First-principles data

Q: What does PBEsol on HSE06 geometries give for a defect pair of the O vacancy and a substitutional Mg impurity at the In site (VO–MgIn) in bixbyite In₂O₃ (charge +2, spin 1/2, on the In site with 6 O at a mean 2.19 Å, about C1 symmetry, nucleus: In with 6 O at 2.12 to 2.36 Å, 4.62 Å from the atom with the most spin) (remark: the isotropic part lacks core polarization)?
A: The isotropic hyperfine coupling constant a_iso for ¹¹⁵In is -95.4 MHz and the anisotropic ¹¹⁵In hyperfine interaction constant b (A∥ = a + 2b) is 4.32 MHz.

Task: estimate the DD-PBE0 on HSE06 geometries result for W on In's site next to a vacancy of Zn in InGaZnO4 [P2/m] (Ga and Zn ordered in rows, charge +2, spin 1/2, on the In site with 6 O at a mean 2.19 Å, about C1 symmetry, nucleus: In with 6 O at 2.13 to 2.29 Å, 3.27 Å from the atom with the most spin) (remark: not fully relaxed; the isotropic part lacks core polarization).
Answer: isotropic hyperfine coupling constant a_iso for ¹¹⁵In -11.8 MHz and anisotropic ¹¹⁵In hyperfine interaction constant b (A∥ = a + 2b) -0.17 MHz